{"formula": "amorphous HfO₂ surface with an OH density of 6.7 nm⁻²", "case": "(cyclopentadienyl)tris(dimethylamido)hafnium adsorbed on a full inhibitor layer of 1-octanethiol (bound by OctSH + OH* → C8H17S* + H2O; 4.2 per nm²), supercell area of 1.19 nm²", "xc": "transition-state theory on optB88-vdW//r2SCAN+rVV10", "remark": "not checked against measurements; one patch of a glass that a learned potential made; with estimated vibrations", "decadic logarithm of the molecular desorption rate constant in s⁻¹ at 150 °C": 8.7, "decadic logarithm of the molecular desorption rate constant in s⁻¹ at 250 °C": 10.7, "decadic logarithm of the molecular desorption rate constant in s⁻¹ at 350 °C": 12.1}